Computed values

We ran r²SCAN + spin-orbit coupling on KAcSe$_2$O$_6$ [#148] and found that its SOC-induced valence-band spin splitting is 0.00 meV, its valence-band linear Rashba/Dresselhaus spin-splitting coefficient is 0.00 eV Å, its energy separation of the spin-split conduction bands is 0.00 meV and its conduction-band spin-splitting constant α is 0.00 eV Å.
When BaGaF5 [C2/c] is calculated with r²SCAN + spin-orbit coupling, the SOC-induced valence-band spin splitting is 0.00 meV, the valence-band linear Rashba/Dresselhaus spin-splitting coefficient is 0.00 eV Å, the energy separation of the spin-split conduction bands is 0.00 meV and the conduction-band spin-splitting constant α is 0.00 eV Å.
When ICl$_3$ [#2] is calculated with r²SCAN + spin-orbit coupling, the SOC-induced valence-band spin splitting is 0.00 meV, the valence-band linear Rashba/Dresselhaus spin-splitting coefficient is 0.00 eV Å, the energy separation of the spin-split conduction bands is 0.00 meV and the conduction-band spin-splitting constant α is 0.00 eV Å.
We ran r²SCAN + spin-orbit coupling on Ag$_2$MgPdF$_6$ (silver magnesium palladium fluoride) [#12] and found that its SOC-induced valence-band spin splitting is 0.00 meV, its valence-band linear Rashba/Dresselhaus spin-splitting coefficient is 0.00 eV Å, its energy separation of the spin-split conduction bands is 0.00 meV and its conduction-band spin-splitting constant α is 0.00 eV Å.
When KPtPaTe$_3$ (potassium platinum protactinium telluride) [#63] is calculated with r²SCAN + spin-orbit coupling, the SOC-induced valence-band spin splitting is 0.00 meV, the valence-band linear Rashba/Dresselhaus spin-splitting coefficient is 0.00 eV Å, the energy separation of the spin-split conduction bands is 0.00 meV and the conduction-band spin-splitting constant α is 0.00 eV Å.
We ran r²SCAN + spin-orbit coupling on Cs2PtI4 [I4/mmm] and found that its SOC-induced valence-band spin splitting is 0.00 meV, its valence-band linear Rashba/Dresselhaus spin-splitting coefficient is 0.00 eV Å, its energy separation of the spin-split conduction bands is 0.00 meV and its conduction-band spin-splitting constant α is 0.00 eV Å.
When K2PdO2 [Immm] is calculated with r²SCAN + spin-orbit coupling, the SOC-induced valence-band spin splitting is 0.00 meV, the valence-band linear Rashba/Dresselhaus spin-splitting coefficient is 0.00 eV Å, the energy separation of the spin-split conduction bands is 0.00 meV and the conduction-band spin-splitting constant α is 0.00 eV Å.
We ran r²SCAN + spin-orbit coupling on CsAuS$_3$ (cesium gold sulfide) [#15] and found that its SOC-induced valence-band spin splitting is 0.00 meV, its valence-band linear Rashba/Dresselhaus spin-splitting coefficient is 0.00 eV Å, its energy separation of the spin-split conduction bands is 0.00 meV and its conduction-band spin-splitting constant α is 0.00 eV Å.